DFT results

[r²SCAN] AlTi₂N (P6₃/mmc): bulk modulus (uniform strain with no internal relaxation) = 186 GPa
[r²SCAN] Ta₃₉Al₁₄N₄₇ in the amorphous state, non-spin-polarized (remark: not checked against measurements; a learned potential made the glass; rough, from one cell): bulk modulus = 220 GPa
[r²SCAN] Mo (Im-3m): bulk modulus (uniform strain with no internal relaxation) = 270 GPa